DFT results

N on O's site near the interface of amorphous Al2O3 on amorphous InGaZn4O7, 0.3 Å into the amorphous Al2O3 from interface 1
functional: HSE06
remark: one site in one model; this method missed its lab check
defect level (+1/-1) above E_V of a-InGaZn4O7: 1.25 eV

N on O's site near the interface of amorphous HfO2 on amorphous InGaZn4O7, 2.9 Å into the amorphous InGaZn4O7 from interface 2, at a site bonded to 1 Ga + 3 Zn
functional: HSE06
remark: one site in one model; one charge is only metastable; the glass itself may hold the carrier; includes a wider rearrangement of the stack; not converged with the cell's size; its depth differs with its charge; this method missed its lab check
defect level (+3/+2) above E_V of a-InGaZn4O7: 2.59 eV
E_C − E_t (+3/+2, a-InGaZn4O7): -0.11 eV
defect level (+3/+2) above E_V of a-HfO2: 2.61 eV
E_C − E_t (+3/+2, a-HfO2): 2.94 eV